Computed values

Compound & Symmetry & System & Theory & Remark & Result \\
\hline
Ce2LaO3 & P-3m1 & neutral Ce vacancy, 24-atom cell & DFT-HSE06 & - & net spin moment of the cell 7.364 μB; largest spin moment on one atom 0.947 μB \\
Ba2Bi2O2Se3 & C2/m & phosphorus substitutional on selenium (6-fold site), on 1 of 9 sublattice sites & DFT-PBE & doubtful & net spin moment of the cell 0.452 μB; largest spin moment on one atom 0.195 μB \\
In5AlN6 & P3m1 & carbon substitutional on nitrogen (site 1 of 6), on 1 of 18 sublattice sites & DFT-PBEsol & doubtful & net spin moment of the cell 0.143 μB; largest spin moment on one atom 0.041 μB \\
GeSi3O8 & Cmmm & Sb substituting for Si (site 1 of 2), 1 in 6 & LAK & doubtful: the moment doesn't fit the electron count, so bands are partly filled on this k-mesh & net spin moment of the cell 0.500 μB; largest spin moment on one atom 0.167 μB \\
cubic cerium dioxide & - & neutral cerium vacancy defect, 24-atom host supercell & DFT-PBEsol & - & net spin moment of the cell 4 μB; largest spin moment on one atom 0.355 μB \\
wurtzite gallium nitride & P63mc & silicon substitutional on nitrogen, on 1 of 18 sublattice sites & DFT-PBE & doubtful: the moment doesn't fit the electron count, so bands are partly filled on this k-mesh & net spin moment of the cell 0.778 μB; largest spin moment on one atom 0.122 μB \\
ordered Al1.5Ga0.5O3 & R3 & zinc substitutional on aluminum (site 2 of 3), on 1 of 12 sublattice sites & DFT-PBE & - & net spin moment of the cell 0.999 μB; largest spin moment on one atom 0.100 μB \\
Ge2SiN4 & Cc & neutral germanium vacancy defect (site 1 of 2), 28-atom host supercell & DFT (LDA) & - & net spin moment of the cell 4 μB; largest spin moment on one atom 0.769 μB \\
MoSSe & Cm & neutral molybdenum vacancy defect (site 2 of 3), 27-atom host supercell & DFT (LDA) & doubtful: the moment doesn't fit the electron count, so bands are partly filled on this k-mesh & net spin moment of the cell 0.929 μB; largest spin moment on one atom 0.083 μB \\
ordered AlP0.2As0.8 & Cm & neutral arsenic vacancy defect (site 3 of 4), 30-atom host supercell & DFT (LDA) & doubtful: the moment doesn't fit the electron count, so bands are partly filled on this k-mesh & net spin moment of the cell 0.628 μB; largest spin moment on one atom 0.121 μB \\
sulfur (S) & P3221 & substitutional arsenic, on 1 of 27 sublattice sites & DFT-PBE & - & net spin moment of the cell 1 μB; largest spin moment on one atom 0.281 μB \\
MgZn2S3 & R3m & indium substitutional on zinc (site 3 of 4), on 1 of 16 sublattice sites & DFT-PBEsol & doubtful: the moment doesn't fit the electron count, so bands are partly filled on this k-mesh & net spin moment of the cell 0.708 μB; largest spin moment on one atom 0.213 μB \\
Bi2Sb4Se2Te7 & P1 & neutral antimony vacancy defect (site 3 of 4), 30-atom host supercell & r²SCAN+rVV10 & doubtful & net spin moment of the cell 0.196 μB; largest spin moment on one atom 0.023 μB \\
PbSn3O8 & Cmmm & neutral tin vacancy defect (site 2 of 2), 24-atom host supercell & DFT-PBEsol & - & net spin moment of the cell 3.998 μB; largest spin moment on one atom 0.444 μB \\
CsGdCdTe3 & Cmcm & Bi substituting for Te (3-fold site), 1 in 18 & DFT-r2SCAN & - & net spin moment of the cell 43 μB; largest spin moment on one atom 7.048 μB \\
GeSi11 & Cm & neutral Si vacancy (site 9 of 11), 36-atom cell & DFT-PBEsol & doubtful: the moment doesn't fit the electron count, so bands are partly filled on this k-mesh & net spin moment of the cell 0.500 μB; largest spin moment on one atom 0.080 μB \\
wurtzite aluminum nitride & P63mc & cadmium substitutional on aluminum, on 1 of 18 sublattice sites & DFT-PBE & - & net spin moment of the cell 1 μB; largest spin moment on one atom 0.193 μB \\
arsenic (As) & - & substitutional tellurium in a sheet, biaxially strained in plane by +2%, doped at 1 in 32 & HSE06+D3(BJ) & doubtful & net spin moment of the cell 1 μB \\
ordered In0.5Al0.5P & P-4m2 & neutral phosphorus vacancy defect (next to 4 Al), 32-atom host supercell & DFT-PBEsol & doubtful & net spin moment of the cell 0.999 μB \\
LiYS2 & R-3m & titanium substitutional on yttrium, 14.3% Ti substitution & DFT-PBE & - & net spin moment of the cell 1.001 μB; largest spin moment on one atom 0.729 μB \\
rutile nickel(II) fluoride & P42/mnm & gallium substitutional on nickel, on 1 of 8 sublattice sites & DFT-PBEsol & doubtful: the moment doesn't fit the electron count, so bands are partly filled on this k-mesh & net spin moment of the cell 1.589 μB; largest spin moment on one atom 1.562 μB \\
GeSiN2O & P1 & Sb substituting for Ge, 1 in 7 & DFT-r2SCAN & - & net spin moment of the cell 1 μB; largest spin moment on one atom 0.234 μB \\
SrTiO3 & P4/mmm & neutral Sr vacancy, under +1.5% of biaxial strain in the (001) plane, 30-atom cell & PBEsol+U & doubtful & net spin moment of the cell 0.434 μB; largest spin moment on one atom 0.044 μB \\
BaTaSbO6 & P312 & neutral antimony self-interstitial, 27-atom host supercell & DFT-PBEsol & doubtful: the moment doesn't fit the electron count, so bands are partly filled on this k-mesh & net spin moment of the cell 0.780 μB; largest spin moment on one atom 0.174 μB \\
MgMnMo2N4 & P-3m1 & copper substitutional on magnesium, on 1 of 4 sublattice sites & DFT-r2SCAN & doubtful & net spin moment of the cell 10.8 μB \\
zinc silicate (Zn2SiO4) & I-42d & neutral zinc vacancy defect, 28-atom host supercell & AM05 & - & net spin moment of the cell 2 μB; largest spin moment on one atom 0.244 μB \\
rutile germania & P42/mnm & neutral germanium vacancy defect, 24-atom host supercell & PBE+D3(BJ) & doubtful: the moment doesn't fit the electron count, so bands are partly filled on this k-mesh & net spin moment of the cell 3.78 μB; largest spin moment on one atom 0.488 μB \\
gallium antimonide-I & - & cadmium substitutional on gallium, 25% Cd substitution & LDA (VWN) & doubtful & net spin moment of the cell 0.000 μB; largest spin moment on one atom 0.000 μB \\
InGa2Al3N6 & P3m1 & Si substituting for Al (site 2 of 3), 1 in 9 & DFT-PBE & doubtful & net spin moment of the cell 0.125 μB; largest spin moment on one atom 0.010 μB \\
zinc chromite (ZnCr2O4) & I41/amd & neutral zinc vacancy defect, 28-atom host supercell & r²SCAN+rVV10 & - & net spin moment of the cell 0.000 μB; largest spin moment on one atom 2.333 μB \\
TiPBr & - & neutral Br vacancy in a sheet, 36-atom cell & DFT-HSE06 & - & net spin moment of the cell 1 μB; largest spin moment on one atom 0.556 μB \\
tricalcium tungstate (Ca3WO6) & P21/c & chlorine substitutional on oxygen (site 3 of 3), 8.33% Cl substitution & r²SCAN+rVV10 & - & net spin moment of the cell 1 μB; largest spin moment on one atom 0.678 μB \\